Calculations on Al on Ge's site next to interstitial H in α-quartz GeO2 (P3121) (charge +1, spin 1/2, about C1 symmetry, nucleus: Ge with 4 O at 1.73 to 1.75 Å, 4.02 Å from the atom with the most spin) with r2SCAN on HSE06 geometries (remark: HSE06, which gave the structure, may spread the hole too far) yield a germanium-73 quadrupole coupling constant (QCC) of 10.4 MHz and a site spin magnetisation (Voronoi-cell integration) of -0.002 electrons.